Computed values

Si in place of Hf at the 180° domain wall on (010) in polar orthorhombic (Pca21) Hf0.5Zr0.5O2 (with the tetragonal pattern kept and the polar layers in register, cations ordered in planes that alternate along c, at +1% biaxial strain across the polar axis, charge 0, defect at (0, 0, 0) of the non-polar parent's cell, one defect per 53 Å² of wall, wall moving with oxygen staying in its cation tetrahedron) was studied in r2SCAN+rVV10 (remark: not checked against measurements; the defect partly reverses its neighbours; the wall slides freely from some places), where its overall migration barrier of the domain wall past the defect in the easier direction equals 1.026 eV and its highest overall energy barrier for domain-wall motion past the defect in the harder direction equals 1.027 eV.
Within HSE06 on r2SCAN+rVV10 geometries, La_Hf–V_O complex at the 180° (100) domain wall in orthorhombic Pca2_1 HfO2 (same tetragonal distortion in both domains, no polar-layer offset, q = +1, complex at nonpolar parent coordinates (0, 0, 0) and (0.25, -0.25, -0.25), 3-coordinate O site, 51 Å² of DW per complex, DW motion without O leaving its cation tetrahedron) (remark: not checked against measurements; the wall slides freely from some places; the fixed cell favours places midway through a step; depends on the cell's width; uncorrected for its images' field, which can attract the wall) is found to have an overall migration barrier of the domain wall past the defect in the easier direction of 0.433 eV and a highest overall energy barrier for domain-wall motion past the defect in the harder direction of 1.181 eV.
Within PBEsol on r2SCAN+rVV10 geometries, Y in place of Zr paired with a vacancy of O at the 180° domain wall on (010) in polar orthorhombic (Pca21) ZrO2 (with the tetragonal pattern kept and the polar layers in register, charge +1, defect at (0, 0, 0) and (0.25, -0.25, 0.25) of the non-polar parent's cell, 3-fold O site, one defect per 54 Å² of wall, wall moving with oxygen staying in its cation tetrahedron) (remark: not checked against measurements; the defect's form is only metastable; the wall slides freely from some places; uncorrected for its images' field, which can attract the wall) is found to have an overall migration barrier of the domain wall past the defect in the easier direction of 0.491 eV and a highest overall energy barrier for domain-wall motion past the defect in the harder direction of 0.539 eV.
Within LDA on r2SCAN+rVV10 geometries, a V_Ga–O_N defect pair at the 180° domain wall on the (21-30) plane of wurtzite GaN (IDB*, kink density 1 per 2.5 cells, wall displacement via kink migration, defect charge state q = -2, located at (0.333, 0.667, 0) and (-0.333, 0.333, 0) in the non-polar reference (parent) cell, wall coverage one per 87 Å²) (remark: not checked against measurements; uncorrected for its images' field, which can attract the wall) is found to have an overall migration barrier of the domain wall past the defect in the easier direction of 1.807 eV and a highest overall energy barrier for domain-wall motion past the defect in the harder direction of 1.927 eV.